DFT results

At the r²SCAN level, Pt6TeSe5 (R32) shows a volume of 19.5 Å³ per atom. According to MACE-MPA-0 (machine-learned potential), the Nb-Ir-Zn compound Nb4Ir5Zn (P4/mmm) has a volume of 15.8 Å³ per atom.